DFT-HSE06 gives an Y5Ru4Ni(101) slab in P4/mmm (film thickness 13.2 Å) a calculated Eg of 0.0 eV.

HISS gives the (110) surface of Hf2Ta2NbC5 in I4/mmm (9.0 Å film) a calculated Eg of 0.0 eV.

SG4 predicts that a TiIr3(10-10) slab in P63/mmc (film thickness 9.5 Å) has a calculated Eg of 0.0 eV.

HISS gives a TlInF3(110) slab in C2/m (film thickness 8.4 Å) a calculated Eg of 4.2 eV.

r2SCAN+D3(BJ)-ATM gives a KPF6(11-20) slab in R-3 (film thickness 3.7 Å) a calculated Eg of 8.4 eV.

DFT-r2SCAN gives the (11-20) surface of Mg4Au3Cu in R-3m (6.8 Å film) a calculated Eg of 0.0 eV.

DFT-HSE06 predicts that AlNbO4 in P2/c has a calculated Eg of 4.9 eV.

HSE06+D3 gives ScSbSeTe2 in C2/m a calculated Eg of 1.3 eV.

DFT-HSE06 predicts that a thin film exposing the (001) face of Au2Ag8Zn (~12 Å thick, indexed on the ordered crystal's axes, outermost Ag replaced by Cd) has a calculated Eg of 0.0 eV.

DFT-r2SCAN predicts that Ba2AuO2Cl in R-3m has a calculated Eg of 2.6 eV.

N12-SX gives a Cd2HgSeTe2(010) slab in Cm (film thickness 4.5 Å) a calculated Eg of 2.4 eV.

HISS predicts that a NiAgIn2(010) slab in Imm2 (film thickness 6.5 Å) has a calculated Eg of 0.0 eV.

TASK predicts that GaAlTe3 in Cc has a calculated Eg of 1.5 eV.

r2SCAN+rVV10 predicts that Hf3ZrSe12 in Cm has a calculated Eg of 0.5 eV.

B3LYP gives YAgSeTe in C2/m a calculated Eg of 2.7 eV.

DFT-PBEsol predicts that a Ti2N(11-20) slab in P-31m (film thickness 10.2 Å) has a calculated Eg of 0.0 eV.

vdW-DF3-opt1 predicts that a Ta3In2Se6(10-11) slab in R32 (film thickness 5.0 Å) has a calculated Eg of 0.0 eV.

HSE12 predicts that a Cs2NiPo2(010) slab in Immm (film thickness 4.2 Å) (remark: doubtful: the gap is so narrow that the bands may be crossed or inverted) has a calculated Eg of 0.1 eV.

PBEsol+DMFT predicts that a VIr3(0001) slab in P63/mmc (film thickness 4.3 Å) has a calculated Eg of 0.0 eV.

DFT-HSE06 gives the (100) surface of LaPd5Ag2 in I4/mmm (10.4 Å film) a calculated Eg of 0.0 eV.

r2SCAN+D3(BJ) predicts that a 2D slab of HfZrS4 in C2/c (1 ML) has a calculated Eg of 1.6 eV.

MS1 gives La2O3-type U2N3 a calculated Eg of 0.0 eV.

DFT-HSE06 gives a Bi2CuO4(100) slab in I4/mmm (film thickness 7.8 Å) a calculated Eg of 0.0 eV. When bulk Bi2CuO4 (P4/ncc) is measured, the band gap is 1.48 eV.

HISS predicts that a V2CS(11-20) slab in R-3m (film thickness 4.6 Å) has a calculated Eg of 0.0 eV.